Calculated properties

Compound & Space group & System & Functional & Electron affinity [eV] \\
\hline
chalcopyrite AgGaSe2 & - & (1 1 0) slab, 4.2 Å film & HSE06@PBE & 3.50 \\
rhombohedral ordered AlAs0.5Sb0.5 & R3m, #160 & (11-20) slab, 12.7 Å film & TPSS & 4.24 \\